First-principles data

Within hybrid DFT (HSE06), Sb_{Ga} in gallium nitride (GaN) (charge +1, spin 1/2, about C3v symmetry, nucleus: Ga with 4 N at 1.94 to 1.98 Å, 7.34 Å from the atom with the most spin) (remark: the isotropic part lacks core polarization) is found to have a Fermi contact term for ⁶⁹Ga of 7.21 MHz and a b(⁶⁹Ga) (axial hf term, A∥ = a + 2b) of 0.25 MHz.